Simulation summary

| Compound | Symmetry | Case | Method | Remark | Result |
|---|---|---|---|---|---|
| NbMnAu<sub>2</sub> | P4/mmm, no. 123 | neutral hydrogen in an interstitial position (H<sub>i</sub>), 32-atom supercell | PBEsol+DMFT | - | maximum PM-phase persistent d-shell moment 3.695 Bohr magnetons; max. instantaneous d moment 3.806 Bohr magnetons |
| SiN2 | Pa-3 | Cl substituting for Si, 1 in 16 | LC-ωPBE | doubtful | calculated largest eigenvalue gap in the neighborhood of the Fermi level 5.981 eV |
| La<sub>2</sub>Ni<sub>2</sub>In(100) surface | P4/mbm, no. 127 | d<sub>slab</sub> = 11.3 Å | DFT (r2SCAN) | - | γ<sub>surf</sub> 1.13 J/m^2 |
| Bi<sub>3</sub>PS<sub>3</sub>(010) surface | P2<sub>1</sub>/m, no. 11 | d<sub>slab</sub> = 8.1 Å | DFT (r2SCAN) | - | ionization potential (IP) 5.09 eV |
| Ti2InS | R3m | B substituting for S, 1 in 7 | DFT (r2SCAN) | - | density of states N(E) averaged over approximately E<sub>F</sub> ± 0.4 eV 0.661 states/eV per atom |
| CoCu<sub>2</sub> | P-6m2, no. 187 | - | hybrid DFT (HSE06) | doubtful: it includes the strain energy of another functional's geometry | ΔH<sub>f</sub> 0.04 eV/atom |
| MnPdPt<sub>4</sub> | C2/m, no. 12 | - | PET-OMat-S (machine-learned potential) | not the ground state | V/N 15.2 A^3/atom |
| WMnFe4 | F-43m | neutral W vacancy, 24-atom cell | DFT-PBEsol | doubtful: two programs disagree under PBEsol | total magnetization of the cell 38.27 Bohr magnetons |